Simulation summary

When monoclinic SnSiCO₆ (P2, #3) is calculated with SevenNet-0+D3(BJ) (machine-learned potential), the lowest optical phonon frequency at Γ (imaginary shown as negative) is -158.3 1/cm. We ran MACE-MPA-0 (machine-learned potential) on rhombohedral K₄BiNbCl₁₂ (potassium bismuth niobium chloride) (R3̄m, #166) and found that its lowest optical phonon frequency at Γ (imaginary shown as negative) is -60.25 1/cm.